Simulation summary

monoclinic Ga$_2$IrMg (P2$_1$/c) by DFT (r2SCAN) -> electric field gradient V$_{zz}$ at Mg -1.40 ×10²¹ V/m², electric field gradient asymmetry η at the magnesium nucleus 0.23, abs(C$_Q$) for Mg 6.72 MHz, highest Mg NQR frequency 2.00 MHz
orthorhombic SnGa$_2$Ir (Cmcm) by DFT (r2SCAN) -> electric field gradient V$_{zz}$ at Ga -2.22 ×10²¹ V/m², electric field gradient asymmetry η at the gallium nucleus 0.65, abs(C$_Q$) for Ga 9.17 MHz, highest Ga NQR frequency 4.90 MHz, electric field gradient V$_{zz}$ at Sn 32.7 ×10²¹ V/m², electric field gradient asymmetry η at the tin nucleus 0.67
tetragonal AlInY$_2$C (P4/mmm) by DFT (r2SCAN) -> electric field gradient V$_{zz}$ at Y -13.6 ×10²¹ V/m², electric field gradient asymmetry η at the yttrium nucleus 0.08, electric field gradient V$_{zz}$ at In 0.39 ×10²¹ V/m², electric field gradient asymmetry η at the indium nucleus 0.00, abs(C$_Q$) for In 7.25 MHz, highest In NQR frequency 1.21 MHz
triclinic Os$_2$RaF$_{12}$ (P$\bar{1}$) by r2SCAN+rVV10 -> electric field gradient V$_{zz}$ at Ra 9.04 ×10²¹ V/m², electric field gradient asymmetry η at the radium nucleus 0.40
SrAu10In (Pmmm) by DFT (r2SCAN) -> electric field gradient V$_{zz}$ at Sr 4.23 ×10²¹ V/m², electric field gradient asymmetry η at the strontium nucleus 0.57, abs(C$_Q$) for Sr 31.2 MHz, highest Sr NQR frequency 5.06 MHz, electric field gradient V$_{zz}$ at In 15.4 ×10²¹ V/m², electric field gradient asymmetry η at the indium nucleus 0.45
orthorhombic In$_3$Nb$_2$Hf$_3$ (Immm) by DFT (r2SCAN) -> electric field gradient V$_{zz}$ at Nb -2.44 ×10²¹ V/m², electric field gradient asymmetry η at the niobium nucleus 0.87, abs(C$_Q$) for Nb 18.9 MHz, highest Nb NQR frequency 2.94 MHz
Y3Ni4Ga2 (C2/m) by DFT (r2SCAN) -> electric field gradient V$_{zz}$ at Ga 9.54 ×10²¹ V/m², electric field gradient asymmetry η at the gallium nucleus 0.22, abs(C$_Q$) for Ga 39.5 MHz, highest Ga NQR frequency 19.9 MHz
trigonal UHg$_2$F$_6$ (P$\bar{3}$1m) by r2SCAN+rVV10 -> electric field gradient V$_{zz}$ at F 4.29 ×10²¹ V/m², electric field gradient asymmetry η at the fluorine nucleus 0.24
trigonal In$_2$Sc$_4$CN (P$\bar{3}$m1) by DFT (r2SCAN) -> electric field gradient V$_{zz}$ at In -30.1 ×10²¹ V/m², electric field gradient asymmetry η at the indium nucleus 0.00, abs(C$_Q$) for In 561 MHz, highest In NQR frequency 93.5 MHz, electric field gradient V$_{zz}$ at C 0.55 ×10²¹ V/m², electric field gradient asymmetry η at the carbon nucleus 0.00
hexagonal In$_6$Pt$_4$Ba (P$\bar{6}$m2) by DFT (r2SCAN) -> electric field gradient V$_{zz}$ at Ba -6.42 ×10²¹ V/m², electric field gradient asymmetry η at the barium nucleus 0.00, abs(C$_Q$) for Ba 36.6 MHz, highest Ba NQR frequency 18.3 MHz
monoclinic WTi$_4$ (P2$_1$/m) by DFT (r2SCAN) -> electric field gradient V$_{zz}$ at W 18.2 ×10²¹ V/m², electric field gradient asymmetry η at the tungsten nucleus 0.55
monoclinic Ta$_2$CaTl$_2$O$_7$ (C2/m) by r2SCAN+rVV10 -> electric field gradient V$_{zz}$ at Ta -18.8 ×10²¹ V/m², electric field gradient asymmetry η at the tantalum nucleus 0.00, abs(C$_Q$) for Ta 1440 MHz, highest Ta NQR frequency 309 MHz
monoclinic KAl$_3$Si$_3$O$_{12}$H$_2$ (Cc) by DFT (r2SCAN) -> electric field gradient V$_{zz}$ at K 0.30 ×10²¹ V/m², electric field gradient asymmetry η at the potassium nucleus 0.57, abs(C$_Q$) for K 0.439 MHz, highest K NQR frequency 0.231 MHz
TiV2W (P4/mmm) by DFT (r2SCAN) -> electric field gradient V$_{zz}$ at Ti 0.42 ×10²¹ V/m², electric field gradient asymmetry η at the titanium nucleus 0.00, abs(C$_Q$) for Ti 2.53 MHz, highest Ti NQR frequency 0.542 MHz, electric field gradient V$_{zz}$ at V -3.31 ×10²¹ V/m², electric field gradient asymmetry η at the vanadium nucleus 0.88
monoclinic RbS$_2$AtO$_8$ (C2/m) by DFT (r2SCAN) -> electric field gradient V$_{zz}$ at Rb -3.69 ×10²¹ V/m², electric field gradient asymmetry η at the rubidium nucleus 0.36, abs(C$_Q$) for Rb 11.9 MHz, highest Rb NQR frequency 6.08 MHz, electric field gradient V$_{zz}$ at S -5.42 ×10²¹ V/m², electric field gradient asymmetry η at the sulfur nucleus 0.43
monoclinic ordered Sn$_{0.5}$Si$_{3.5}$N$_5$ (Pc) by DFT (r2SCAN) -> electric field gradient V$_{zz}$ at Sn -28.4 ×10²¹ V/m², electric field gradient asymmetry η at the tin nucleus 0.33
rhombohedral In$_2$Ag$_{15}$La$_2$ (R$\bar{3}$m) by DFT (r2SCAN) -> electric field gradient V$_{zz}$ at In -10.6 ×10²¹ V/m², electric field gradient asymmetry η at the indium nucleus 0.00, abs(C$_Q$) for In 198 MHz, highest In NQR frequency 33.1 MHz
monoclinic RuMo$_3$V$_3$ (P2$_1$/m) by DFT (r2SCAN) -> electric field gradient V$_{zz}$ at Ru -0.88 ×10²¹ V/m², electric field gradient asymmetry η at the ruthenium nucleus 0.17, abs(C$_Q$) for Ru 9.76 MHz, highest Ru NQR frequency 2.91 MHz
SrCoF6 (C2/m) by r2SCAN+U -> electric field gradient V$_{zz}$ at Sr -0.92 ×10²¹ V/m², electric field gradient asymmetry η at the strontium nucleus 0.93, abs(C$_Q$) for Sr 6.76 MHz, highest Sr NQR frequency 1.04 MHz, electric field gradient V$_{zz}$ at Co 13.2 ×10²¹ V/m², electric field gradient asymmetry η at the cobalt nucleus 0.70
monoclinic Au$_2$Rb$_6$H$_3$Br (C2/m) by r2SCAN+rVV10 -> electric field gradient V$_{zz}$ at Br 1.27 ×10²¹ V/m², electric field gradient asymmetry η at the bromine nucleus 0.38, abs(C$_Q$) for Br 9.50 MHz, highest Br NQR frequency 4.86 MHz
rhombohedral YbCaPBr (R3m) by r2SCAN+rVV10 -> electric field gradient V$_{zz}$ at Br -2.02 ×10²¹ V/m², electric field gradient asymmetry η at the bromine nucleus 0.00, abs(C$_Q$) for Br 15.1 MHz, highest Br NQR frequency 7.53 MHz
Sr3MgZn2 (P4/mmm) by DFT (r2SCAN) -> electric field gradient V$_{zz}$ at Mg -0.22 ×10²¹ V/m², electric field gradient asymmetry η at the magnesium nucleus 0.00, abs(C$_Q$) for Mg 1.06 MHz, highest Mg NQR frequency 0.317 MHz, electric field gradient V$_{zz}$ at Zn 0.20 ×10²¹ V/m², electric field gradient asymmetry η at the zinc nucleus 0.00
monoclinic Ge$_2$SbS$_3$ (P2$_1$/m) by r2SCAN+rVV10 -> electric field gradient V$_{zz}$ at Sb -39.4 ×10²¹ V/m², electric field gradient asymmetry η at the antimony nucleus 0.27, abs(C$_Q$) for Sb 517 MHz, highest Sb NQR frequency 153 MHz
rhombohedral Co$_2$PbCsBr$_8$ (R$\bar{3}$) by r2SCAN+U+rVV10 -> electric field gradient V$_{zz}$ at Co 0.60 ×10²¹ V/m², electric field gradient asymmetry η at the cobalt nucleus 0.00, abs(C$_Q$) for Co 6.12 MHz, highest Co NQR frequency 1.31 MHz